With r2SCAN meta-GGA, we obtain for a (10-10)-oriented surface of Nb-Pd-Al compound Nb2PdAl3 (space group P6_3/mmc, no. 194) a vacuum work function of 4.07 eV.
With r2SCAN meta-GGA, we obtain for a (31-1)-oriented surface of V-W-Mo compound VW2Mo2 (space group C2/m, no. 12) a vacuum work function of 3.71 eV.